Computed values

methylated amorphous SiO2 (a model of SiOCH), with 2.8 Si-CH3 and 1.4 OH per nm², reaction O-H* + Ru(C6H6)(chd) → O-Ru(C6H6)(chd·H)* (Ru(C6H6)(chd) = (benzene)(1,3-cyclohexadiene)ruthenium) at a full inhibitor layer of acetic acid (bound by AcOH + OH* → C2H3O2* + H2O; 0.7 per nm²), 1.45 nm² cell by optB88-vdW//r²SCAN+rVV10 (remark: not checked against measurements; a spectator ligand has slipped on or left its metal; from a constrained structure, not a true saddle; one patch of a glass that a learned potential made; the slab may have a lower form) -> transition-state energy (relative to the separated reactants) 1.13 eV, activation barrier (from the adsorbed state) 1.92 eV, shift of the transition-state energy by the inhibitor (inhibited less uninhibited surface, each at its best site) 1.16 eV
amorphous Si3N4, surface groups: 4.3 NH2/nm² + 4.3 NH/nm², reaction N-H* + WCl5 → N-WCl4* + HCl at a full inhibitor layer of acetic acid (bound by AcOH + NH2* → C2H3O2* + NH3; 4.3 per nm²), less one molecule per cell,, cell footprint 1.16 nm² by r²SCAN+rVV10 (remark: not checked against measurements; an unconfirmed saddle; its edge-sharing tetrahedra may be unusually reactive; one patch of a glass that a learned potential made; the slab has a lower form) -> transition-state energy (relative to the separated reactants) 0.17 eV, activation barrier (from the adsorbed state) 1.49 eV, shift of the transition-state energy by the inhibitor (inhibited less uninhibited surface, each at its best site) 1.61 eV
bare (0001) face of ruthenium, reaction Hf(NMe2)4 → Hf(NMe2)3* + NMe2* (Hf(NMe2)4 = tetrakis(dimethylamido)hafnium) at a full inhibitor layer of iodoethane (bound by EtI → C2H4* + I* + ½ H2; 2.5 per nm²), less one molecule per cell,, cell footprint 1.57 nm² by optB88-vdW//r²SCAN+rVV10 (remark: not checked against measurements; the inhibitors move aside, over an unknown barrier) -> transition-state energy (relative to the separated reactants) -0.42 eV, activation barrier (from the adsorbed state) 0.40 eV, shift of the transition-state energy by the inhibitor (inhibited less uninhibited surface, each at its best site) 2.14 eV, reaction energy (from the separated reactants to the adsorbed products) -0.95 eV
bare (110) face of molybdenum, reaction [C4H7O]* + Mo(PhEt)2 → [C4H7O]Mo(PhEt)* + PhEt (Mo(PhEt)2 = bis(ethylbenzene)molybdenum) at a full inhibitor layer of butanal (bound by butanal → C4H7O* + ½ H2; 5.9 per nm²), less one molecule per cell,, cell footprint 1.54 nm² by r²SCAN+rVV10 (remark: not checked against measurements; from a constrained structure, not a true saddle; the true top may be higher) -> transition-state energy (relative to the separated reactants) 2.65 eV, activation barrier (from the adsorbed state) 3.33 eV
a-Al2O3 slab with 7.2 surface OH per nm², reaction benzotriazole → C6H4N3* + H* (by N-H scission), cell footprint 1.11 nm² by r²SCAN+rVV10 (remark: this method missed its lab check on barriers; a higher saddle may lie on the way; one patch of a glass that a learned potential made; other bonds change too; the slab has a lower form) -> transition-state energy (relative to the separated reactants) -1.02 eV
amorphous HfO2 with 6.7 OH per nm², reaction O-H* + Hf(NMe2)4 → O-Hf(NMe2)3* + HNMe2 (Hf(NMe2)4 = tetrakis(dimethylamido)hafnium) at a full inhibitor layer of methanesulfonic acid (bound by MeSO3H + OH* → CH3SO3* + H2O; 4.2 per nm²), less one molecule per cell,, 1.19 nm² cell by HSE06-D3(BJ)//r²SCAN+rVV10 (remark: not checked against measurements; an unconfirmed saddle; one patch of a glass that a learned potential made; the reference layer relaxed to a lower form) -> transition-state energy (relative to the separated reactants) -0.56 eV, activation barrier (from the adsorbed state) 0.47 eV, shift of the transition-state energy by the inhibitor (inhibited less uninhibited surface, each at its best site) 1.49 eV
bare (111) face of copper, reaction HfCp(NMe2)3 → Hf(C5H5)(NMe2)2* + NMe2* (HfCp(NMe2)3 = (cyclopentadienyl)tris(dimethylamido)hafnium) at a full inhibitor layer of 1,3-dimethylimidazol-2-ylidene (bound by IMe → C5H7N2* + ½ H2; 3.4 per nm²), cell footprint 1.48 nm² by r²SCAN+rVV10 (remark: not checked against measurements; a surface atom is drawn up, over an unknown barrier; from a constrained structure, not a true saddle) -> transition-state energy (relative to the separated reactants) 2.93 eV, activation barrier (from the adsorbed state) 3.75 eV, shift of the transition-state energy by the inhibitor (inhibited less uninhibited surface, each at its best site) 3.70 eV
amorphous SiCN:H dielectric whose H atomic fraction is 39% (represented by Si36N22C28H54), reaction Si-H + HF → Si-F + H2 of one molecule with one Si-H bond, at one 1.5 Å bond picked for a low product, with the attacked Si bonded to 1 H, 2 N and 1 C, and the leaving H to 1 Si by r²SCAN+rVV10 (remark: barely checked against measurements; the glass is a bond-switching model; probably about 0.2 eV too low, to judge by coupled cluster on molecules) -> transition-state energy (relative to the free gas and the empty glass) 0.98 eV, activation barrier (from the molecule's lowest state beside the bond) 1.38 eV
bare (110) face of tungsten, reaction Hf(NEtMe)4 → C12H31HfN4* + H* (by C-H scission; Hf(NEtMe)4 = tetrakis(ethylmethylamido)hafnium) at a full inhibitor layer of butylphosphonic acid (bound by BuPO3H2 → PC4H10O3* + ½ H2; 5.4 per nm²), cell footprint 1.48 nm² by optB88-vdW//r²SCAN+rVV10 (remark: not checked against measurements; from a constrained structure, not a true saddle) -> transition-state energy (relative to the separated reactants) 7.25 eV, activation barrier (from the adsorbed state) 8.24 eV, shift of the transition-state energy by the inhibitor (inhibited less uninhibited surface, each at its best site) 9.97 eV
pristine (100) surface of TiN, reaction MoO2Cl2 → MoO2Cl* + Cl* at a full inhibitor layer of butyltrihydroxysilane (bound by Si(nBu)(OH)3 → SiC4H11O3* + ½ H2; 5.6 per nm²), cell footprint 1.78 nm² by rev-vdW-DF2//r²SCAN+rVV10 (remark: not checked against measurements; from a constrained structure, not a true saddle; its electronic state is in doubt) -> transition-state energy (relative to the separated reactants) 5.46 eV, activation barrier (from the adsorbed state) 5.78 eV, shift of the transition-state energy by the inhibitor (inhibited less uninhibited surface, each at its best site) 8.71 eV
organosilicate glass (SiCOH) with two methyl groups to three Si (modelled as Si27C18O45H54), reaction Si-O + HCl → Si-Cl + H-O of one molecule with one Si-O bond, lowest found in a search over such bonds by PBE0-D3(BJ) on r²SCAN+rVV10 geometries (remark: barely checked against measurements; the glass is a bond-switching model; probably about 0.2 eV too low, to judge by coupled cluster on molecules) -> transition-state energy (relative to the free gas and the empty glass) 0.76 eV
(111) surface of germanium with every outermost atom terminated by a single hydrogen atom, etch step (*Ge)3Ge(OH) + HF(g) → (*Ge)2GeF(OH) + *GeH (HF breaking the Ge-Ge back bond), computational cell spanning 1.25 nm² in the surface plane by HSE06-D3(BJ)//r²SCAN+rVV10 with a ωB97M-V cluster correction (remark: r2SCAN+rVV10 missed its lab check on barriers; a structure isn't fully relaxed) -> transition-state energy (relative to the separated reactants) 1.86 eV